{"compound": "amorphous Si23.8B13.4O53.4N9.4", "method": "r²SCAN+rVV10", "remark": "a learned potential made the glass", "density [g/cm³]": 2.185, "Young's modulus [GPa]": 62.8, "mean coordination of the cations": 3.60, "mean bond length [Å]": 1.567, "formation energy [eV/atom]": -2.48}
{"compound": "amorphous silicon-carbon-oxygen-hydrogen (8 at.% Si, 35 at.% C, 7 at.% O and 50 at.% H, ρ = 1.895 g/cm³)", "method": "r²SCAN with HSE06's shift", "remark": "a learned potential made the glass; this method failed a lab check: refractive index", "refractive index at 633 nm": 1.821}